DFT results

With RPBE//r2SCAN+rVV10, we obtain for the reaction O-Co(C5H5)* + H2 → O-CoH* + CpH (co-reactant's ligand exchange; following O-H* + CoCp2 → O-Co(C5H5)* + CpH; the grafted Co is bonded to one O and one OH of the surface) on α-cristobalite SiO2(101) with 4.9 single silanols per nm² (1.63 nm² cell) (remark: r2SCAN+rVV10 missed its lab check on barriers; a spin crossing wasn't calculated; the reference surface isn't in its lowest form) an Ea (relative to the adsorbed state) of 0.73 eV, a reverse activation barrier measured from the adsorbed final state of 0.16 eV and an overall energy barrier including desorption (largest rise from any state to a later one) of 1.36 eV.
Calculations on the etch step (*Ge)2GeF2 + H2O(g) → (*Ge)GeF2(OH) + *GeH (H2O breaking the Ge-Ge back bond; once the site has reacted with 1 HF) on Ge(111) surface with each topmost Ge atom bonded to one H atom (1.25 nm² supercell) with RPBE//r2SCAN+rVV10 (remark: r2SCAN+rVV10 missed its lab check on barriers) yield a forward barrier from the adsorbed state of 1.56 eV, an ETS (relative to separated reactants) of 1.56 eV and an Ea (reverse) of 0.95 eV.